## amorphous HfOF₂, reaction Hf* + 4 F* + SiI4(g) → Hf vacancy + HfF3I(g) + SiFI3(g) at a top Hf atom (originally bonded to 6 F), lateral cell area of 1.39 nm²
ωB97M-V//r2SCAN+rVV10 results
remark: r2SCAN+rVV10 missed its lab check on which materials etch; one site of one small amorphous model
overall reaction energy per atom removed: 2.80 eV

## aqueous-phase Si–Si bond scission by water (aided by H₃PO₄) in the SiH₂F-SiH₃ cluster model of Si, 3 added explicit waters, c(etchant) = 1 mol/L, along the associative path
r2SCAN-D4/SMD//B3LYP-D4 results
remark: this method missed its lab check; the change with temperature is unreliable; the vibrations don't confirm a saddle
log10 of the Eyring rate per bond in s⁻¹ (80 °C, 1 mol/L of etchant): -3.0
log10 of the Eyring rate per bond in s⁻¹ (160 °C, 1 mol/L of etchant): -1.8